rhombohedral tungsten disulfide, uniaxial strain ε = +1.2% along [112̄0] by r2SCAN+D3(BJ) => energy relative to the unstrained cell 1.831 meV/atom, uniaxial stress, positive in tension 2.761 GPa
CdAlGaSe3Te (P1), +3% biaxial strain in the (100) plane by DFT-LDA => energy relative to the unstrained cell 10.45 meV/atom, mean in-plane stress, positive in tension 2.045 GPa
Mg₂OS (No. 59), -0.8% equibiaxial strain in (001) by PET-OMat-S (machine-learned potential) => energy relative to the unstrained cell 1.120 meV/atom, mean in-plane stress, positive in tension -1.607 GPa
Mo₅Nb₂Ta (No. 139), (001) plane strained biaxially by -1.5%, remaining dimensions unchanged by PET-OMat-S (machine-learned potential) => energy relative to the unstrained cell 12.65 meV/atom, mean in-plane stress, positive in tension -8.444 GPa